Calculated properties

compound & space group & theory & remark & harmonic mean of the directional hole effective masses [m_e] \\
\hline
AgMgAlTe$_3$ & Cm & DFT-PBEsol & doubtful & 0.603 \\
BeO$_2$ & Pa-3 & r2SCAN+D3(BJ) & doubtful & 1.079 \\
NaAlPb$_2$O$_6$ & R3 & DFT-PBEsol & doubtful & 3.066 \\
ordered Ca$_2$Mg$_{0.5}$Zn$_{0.5}$O$_3$ & C2/m & DFT-HSE06 & doubtful & 1.464 \\